First-principles data

ferroelectric o-phase (Pca21) Hf0.5Zr0.5O2 (111) layer between two grounded Ru (0001) contacts, cation-ordered monodomain film of 6 cation layers, hcp Ru strained to the film lattice, sharp interfaces, P relative to cubic fluorite, top interface with 1/2 excess N per terminal cation, P toward the top electrode by PBEsol on r²SCAN+rVV10 geometries (remark: the same calculation in HSE06 missed its lab check) -> φ_Bn at the interface where P points from the electrode into the film 1.60 eV, electron Schottky barrier height with polarization pointing toward the interface 1.88 eV, Φ_p (P pointing away from the interface) 2.42 eV, p-type Schottky barrier with polarisation pointing towards the interface 2.14 eV
Si(100)-(2×1) slab fully H-capped at the dimers, one H per dimer atom, etch step (*Si)2(*SiH)SiH + Cl2(g) → (*Si)2SiHCl + *SiHCl (Cl2 breaking the Si-Si dimer bond), A = 1.18 nm² per surface cell by RPBE//r²SCAN+rVV10 (remark: not checked against measurements) -> reactant adsorption energy before reaction (negative means binding) 0.15 eV, ΔE from the separated reactants to the product -2.61 eV
the gas-phase dissociation SnMe2(vinyl) → SnMe2 + C2H3 by ωB97M-V//ωB97X-D3(BJ) (remark: not checked against measurements) -> bond dissociation energy at 0 K 2.01 eV
cubic nickel disilicide (Fm-3m), freestanding nanowire (growth direction [100], diameter 1.05 nm), 36 atoms/cell, cell formula Ni12Si24, 300 K, I ∥ wire axis by r2SCAN (remark: not checked against measurements) -> ballistic conductance for a Fermi level shift of -0.2 eV 7.23 G₀, ballistic conductance for a Fermi level shift of -0.1 eV 5.38 G₀, ballistic conductance for a Fermi level shift of +0.1 eV 5.57 G₀, ballistic conductance for a Fermi level shift of +0.2 eV 6.77 G₀